DFT results

According to HSE06, FrK2NbO4(1 0 0) surface [I-42m] (thickness t = 6.5 Å) has an EA of 1.54 eV.
At the LDA level, the (11-20) surface of CaMgCu2P2 [P-3m1] (7.9 Å film) shows an ionization potential of 3.78 eV.
At the MACE-MPA-0 (machine-learned potential) level, Rb2Bi2O5 [P1] (remark: doubtful: the cells may differ in a second way, such as a distortion that only some of them made, so their differences needn't come from the stated change) shows an atomic volume of 22.2 Å³ per atom.
According to HSE06, hafnium germanate(1 0 1) surface [I41/a] (thickness t = 13.2 Å) has an ionization potential of 7.25 eV.
At the HSE06 level, Co2PdNi(11-20) surface [P-6m2] (thickness t = 6.4 Å) shows a density of states N(E) averaged over approximately EF ± 0.2 eV of 0.225 states/eV per atom, a spin polarisation near the Fermi level of 6.84 % and a largest on-site spin moment of 2.267 μ_B.
According to optB88-vdW, KCdAs(1 0 0) surface [P4/nmm] (thickness t = 9.0 Å) has an EA of 2.81 eV.
At the r²SCAN level, MoCoRhCu [I-4m2] shows a transverse acoustic velocity vT in polycrystalline form of 3.079 km/s and a ΘD (elastic) of 440.9 K.
At the r²SCAN level, Zn substituting for Sc (site 1 of 3) in InSc3O6 [Cm] (16.7% Zn-doped) shows a total magnetic moment per cell of 1 μ_B and a largest on-site spin moment of 0.215 μ_B.
According to LDA, a neutral Ti-on-Mn antisite in Ti2MnTe6 [P-3m1] (36-atom cell) has a density of states N(E) averaged over approximately EF ± 0.4 eV of 0.567 states/eV per atom, a spin polarisation near the Fermi level of 10.77 %, a total magnetic moment per cell of 9.27 μ_B and a largest on-site spin moment of 3.576 μ_B.
According to r²SCAN, BaIn2Ir4Sn4 [I-42m] has a heat of formation of -0.47 eV atom⁻¹.
At the PBEsol level, Mn substituting for In in chalcopyrite copper indium telluride (25% Mn-doped) shows a total magnetic moment per cell of 4 μ_B and a largest on-site spin moment of 3.987 μ_B.
At the r²SCAN level, the (11-20) surface of VMo2C2 [R-3m] (8.9 Å film) shows an average nearest-neighbor distance ⟨dNN⟩ of 2.025 Å, a distance between the top and bottom atomic planes of the slab of 7.598 Å and a shortest interatomic contact of 1.944 Å.
According to HSEsol, As substituting for N in Y2NO [R-3m] (1 in every 7 substituted) has a density of states N(E) averaged over approximately EF ± 0.4 eV of 0.223 states/eV per atom.
According to HSE06, Co2NiRu5Ge2Si6 [P1] (remark: doubtful) has a calculated band gap of 0.29 eV.
At the r²SCAN level, Pd8SbTe2(1 0 0) surface [C2/m] (thickness t = 7.1 Å) shows a surface energy σ of 0.50 J/m².
According to PBEsol, Sr4Pt2Cd6Al5Ga3 [Fmm2] (remark: doubtful) has a mixing energy relative to Sr2PtCd3Ga4 and Sr2PtCd3Al4 in the P-4m2 structure of -4.236 meV/atom.
According to WC, AlGaP2Te4Se4 [P1] (remark: doubtful: it relaxed to a cell whose proportions differ from the given one's by over 8%) has an atomic volume of 28.8 Å³ per atom.
At the HSEsol level, hexagonal uranium sesquinitride(0001) surface (thickness t = 5.7 Å) shows a net spin moment of 0.60 μ_B/atom.
According to WC, Ta2WMn(1 1 0) surface [P4/mmm] (thickness t = 11.0 Å) has a density of states N(E) averaged over approximately EF ± 0.2 eV of 0.866 states/eV per atom.
At the r2SCAN+SOC level, Ca5LaN4 [C2/m] shows a density of states N(E) averaged over approximately EF ± 0.2 eV of 0.210 states/eV per atom.
According to r²SCAN, Nb8In(1 1 0) surface [I4/mmm] (thickness t = 6.9 Å) has a density of states N(E) averaged over approximately EF ± 0.2 eV of 1.376 states/eV per atom.
At the r²SCAN level, a neutral Ag-on-Cu antisite in GdAgCu4 [F-43m] (24 atoms/cell) shows a density of states N(E) averaged over approximately EF ± 0.4 eV of 0.454 states/eV per atom, a spin polarisation near the Fermi level of -7.50 %, a total magnetic moment per cell of 29.69 μ_B and a largest on-site spin moment of 7.128 μ_B.
At the PBEsol+DMFT level, RbCrSe2 [P-3m1] shows a largest screened d-shell local moment in the paramagnetic phase of 3.277 μ_B and a largest instantaneous d-shell magnetic moment of 3.466 μ_B.
According to PBEsol, V3Au2(1 1 0) surface [I4/mmm] (thickness t = 6.5 Å) has a vacuum work function of 4.77 eV.